DFT results

Calculations on the reaction AlHBr2* → AlHBr* + Br* on Al/Sc-terminated Al3Sc(111) with RPBE//rev-vdW-DF2 (remark: this method puts whole depositions too far uphill) yield a ΔE of reaction with adsorbates at infinite separation of -0.36 eV.
With r²SCAN+rVV10//rev-vdW-DF2, we obtain for the ligand-dissociation step Ir(cyclo[C(CH2)CHCHCHCH])* ⟶ Ir* + cyclo[C(CH2)CHCHCHCH]* at the Ir(111) surface (remark: this method puts whole depositions too far uphill) a ΔE of reaction with adsorbates at infinite separation of 0.05 eV.
Calculations on the decomposition of *N2 to 2 *N over tetragonal MoSi2(112) with silicon termination with optB88-vdW//rev-vdW-DF2 (remark: not checked against measurements; the surface itself rearranges) yield a ΔE of reaction with adsorbates at infinite separation of -1.82 eV.
Calculations on the carbon-depositing step CC(C)CHCHCC* → CCHCHC(C)C* + C* on the (10-15) face of ruthenium with r²SCAN+rVV10//rev-vdW-DF2 (remark: not checked against measurements) yield a ΔE of reaction with adsorbates at infinite separation of 0.31 eV.
Calculations on the reaction CH2C(O)N* → CH2CN* + O* on Cu(111) with RPBE//rev-vdW-DF2 (remark: not checked against measurements) yield a ΔE of reaction with adsorbates at infinite separation of 0.00 eV.
With r²SCAN+rVV10, we obtain for the reaction [C3H7O]* + Hf(NMe2)4 → NMe2* + [C3H7O]Hf(NMe2)3 (Hf(NMe2)4 = tetrakis(dimethylamido)hafnium) at a full inhibitor layer of isopropanol (bound by iPrOH → C3H7O* + ½ H2; 4.0 per nm²), less one molecule per cell, on bare W(110) (1.48 nm² cell) (remark: not checked against measurements) a ΔE, separated reactants → adsorbed products of -0.55 eV and a net reaction energy with reactants and products at infinite separation of -0.15 eV.
With optB88-vdW//rev-vdW-DF2, we obtain for the reaction Mo(N(CH3)2)2* → Mo(N(CH3)2)* + N(CH3)2* on Mo/N-terminated β-Mo2N(001) (remark: this method puts whole depositions too far uphill) a ΔE of reaction with adsorbates at infinite separation of 0.96 eV.
With PBE0-D3(BJ) on r²SCAN+rVV10 geometries, we obtain for the reaction Ti-O + H2O → Ti-OH + H-O of one molecule with one Ti-O bond in amorphous TiSi2O6 (at one 2.18 Å bond picked for a low transition state and for a low product, with the attacked Ti bonded to 6 O, and the leaving O to 3 Ti at angles of 92° and 98° to the bond) (remark: the same calculation in r2SCAN+rVV10 missed its lab check on reaction energies; a learned potential made the glass; other bonds change too; the search is unsure in glasses with a metal) a ΔE_rxn (vs. free molecule + empty glass, negative = favourable) of -1.56 eV.
Calculations on the reaction Pt(CH2)(CH3)(cod)* → Pt(CH3)(cod)* + CH2* on Si-terminated PtSi(011) (axes b < a < c) (cod: 1,5-cyclooctadiene) with r²SCAN+rVV10//rev-vdW-DF2 (remark: this method puts whole depositions too far uphill) yield a ΔE of reaction with adsorbates at infinite separation of 0.31 eV.
With r²SCAN+rVV10//rev-vdW-DF2, we obtain for CH2CCH* dissociation to CHCCH* + H* on Si-terminated IrSi(011) (cell axes ordered b < a < c) (remark: not checked against measurements) a ΔE of reaction with adsorbates at infinite separation of 0.38 eV.
Calculations on the reaction CH2OH* → CHOH* + H* on Al/Rh-terminated RhAl(110) with RPBE//rev-vdW-DF2 (remark: not checked against measurements) yield a ΔE of reaction with adsorbates at infinite separation of 0.08 eV.
Calculations on the reaction [C7H5O2]* + MoO2Cl2 → Cl* + [C7H5O2]MoO2Cl at a full inhibitor layer of benzoic acid (bound by PhCOOH + NH2* → C7H5O2* + NH3; 4.3 per nm²) on a-Si3N4 slab terminated by NH2 (4.3 nm⁻²) and NH (4.3 nm⁻²) (A = 1.16 nm² per cell) with r²SCAN+rVV10 (remark: not checked against measurements; its edge-sharing tetrahedra may be unusually reactive; one patch of a glass that a learned potential made; the slab has a lower form) yield a ΔE, separated reactants → adsorbed products of 0.34 eV and a net reaction energy with reactants and products at infinite separation of 0.57 eV.